Simulation summary

Calculations on Sr2Ru2O7 in Fd-3m with HSE yield a calculated band gap of 0.0 eV.

Calculations on EuCdBi2 in I4/mmm, no. 139 with r2SCAN+rVV10 yield a resistivity times mean free path along worst axis of 103 ×10⁻¹⁶ Ω m².